DFT results

gaseous HfCpBr, name: bromo(cyclopentadienyl)hafnium | B2GP-PLYP-D3(BJ)//ωB97X-D3(BJ) (remark: not checked against measurements; a ground state's spin is unsure) | first vertical ionization energy: 6.59 eV | AIE: 6.41 eV | vertical electron affinity (VEA): 0.72 eV | electron affinity (adiabatic): 0.76 eV